DFT results

* CaTiCo₁₀ (P6/mmm), under biaxial strain of -4.5% in the (0001) plane: DFT (PBEsol) (remark: doubtful) density of states within about 0.4 eV of the Fermi level 1.358 states/eV per atom, spin polarisation near the Fermi level -59.15 %, largest spin moment on one atom 1.529 μB
* HfSeTe (P3m1): r2SCAN meta-GGA density of states within about 0.4 eV of the Fermi level 0.152 states/eV per atom
* NbMoV2O8 (Pmmm), +0.8% biaxial strain in the (001) plane: DFT (PBE) density of states within about 0.4 eV of the Fermi level 0.529 states/eV per atom, spin polarisation near the Fermi level 62.48 %, largest spin moment on one atom 1.274 μB, energy relative to the unstrained cell 1.967 meV/atom, mean in-plane stress, positive in tension 3.898 GPa
* TaMo₃As₄ (Pmm2): DFT (PBEsol) density of states within about 0.4 eV of the Fermi level 0.505 states/eV per atom
* W2Mo2SeTe7 (Pm): rev-vdW-DF2 density of states within about 0.4 eV of the Fermi level 0.306 states/eV per atom
* fcc Co, spin-unpolarized: DFT (PBEsol) density of states within about 0.4 eV of the Fermi level 2.163 states/eV per atom, energy relative to the ferromagnetic start 129.3 meV per Co atom
* CuAu-type NiPt, spin-unpolarized: DFT-LDA density of states within about 0.4 eV of the Fermi level 1.713 states/eV per atom
* RhPtO₄ (Pmmm): optB88-vdW density of states within about 0.4 eV of the Fermi level 0.572 states/eV per atom
* Ru2WVO8 (Cmmm): DFT (PBEsol) density of states within about 0.4 eV of the Fermi level 0.568 states/eV per atom
* Ti₃Fe₆Sn₂C (P3̄m1): DFT (PBE) density of states within about 0.4 eV of the Fermi level 0.564 states/eV per atom
* TaWMo₂Se₈ (Cm), +1.5% uniaxial strain parallel to [010]: GFN1-xTB (tight binding) density of states within about 0.4 eV of the Fermi level 0.308 states/eV per atom, energy relative to the unstrained cell 1.965 meV/atom, uniaxial stress, positive in tension 2.061 GPa
* Ta5NbC6 (P-6): DFT-LDA density of states within about 0.4 eV of the Fermi level 0.522 states/eV per atom
* SnGe2Sb2S6 (R3m): r2SCAN+rVV10 (remark: doubtful: the average over energy may be far from the value at the Fermi level itself, and can even change the other way) density of states within about 0.4 eV of the Fermi level 0.140 states/eV per atom
* W₂TiVO₈ (Pmmm), under biaxial strain of -1.5% in the (001) plane: SCAN (remark: doubtful) density of states within about 0.4 eV of the Fermi level 0.556 states/eV per atom
* HfMn₃Fe₃SiGe₅ (P2), under biaxial strain of +0.8% in the (100) plane: r2SCAN meta-GGA density of states within about 0.4 eV of the Fermi level 0.489 states/eV per atom, spin polarisation near the Fermi level 5.11 %, largest spin moment on one atom 2.761 μB
* Fe₆SnGe₂Si₃ (P3m1), +1.2% uniaxial strain parallel to [0001]: DFT (PBEsol) density of states within about 0.4 eV of the Fermi level 0.862 states/eV per atom, spin polarisation near the Fermi level -59.20 %, largest spin moment on one atom 1.198 μB, energy relative to the unstrained cell 1.174 meV/atom, uniaxial stress, positive in tension 2.461 GPa